First-principles data

DD-PBE0 on HSE06 geometries gives a vacancy of Ga next to a vacancy of N in wurtzite GaN (P63mc) (charge -1, spin 1/2, about C1 symmetry, nucleus: Ga with 4 N at 1.95 Å, 3.49 Å from the atom with the most spin) (remark: the isotropic part lacks core polarization) an isotropic ⁶⁹Ga hyperfine coupling a of -7.56 MHz and an axial ⁶⁹Ga hyperfine coupling b (A∥ = a + 2b) of 0.47 MHz. PBEsol on HSE06 geometries gives N_{O} in beta-gallium(III) oxide (charge +2, spin 1/2, on the O site with 3 Ga at a mean 1.91 Å, about C1 symmetry, nucleus: Ga with 4 O at 1.79 to 1.96 Å, 2.8 Å from the atom with the most spin) (remark: the isotropic part lacks core polarization) an isotropic ⁶⁹Ga hyperfine coupling a of -13.2 MHz and an axial ⁶⁹Ga hyperfine coupling b (A∥ = a + 2b) of 1.21 MHz. r2SCAN on HSE06 geometries gives Li_{Zn} in monoclinic IGZO (P2/m, #10) (Ga and Zn ordered in rows, charge 0, spin 1/2, about C1 symmetry, nucleus: Ga with 5 O at 1.87 to 2.12 Å, 1.91 Å from the atom with the most spin) (remark: the isotropic part lacks core polarization; in a test radical the isotropic part was over 25% off the all-electron value) an isotropic ⁶⁹Ga hyperfine coupling a of -79.5 MHz and an axial ⁶⁹Ga hyperfine coupling b (A∥ = a + 2b) of -1.34 MHz. PBEsol on HSE06 geometries predicts that Ga on As's site in zinc-blende GaAs (F-43m) (charge +1, spin 3/2, about Td symmetry, nucleus: Ga with 4 Ga at 2.56 to 2.59 Å, part of the defect and with the most spin) (remark: the ground state is unsure; the isotropic part lacks core polarization) has an isotropic ⁶⁹Ga hyperfine coupling a of -31.4 MHz and an axial ⁶⁹Ga hyperfine coupling b (A∥ = a + 2b) of 0.00 MHz.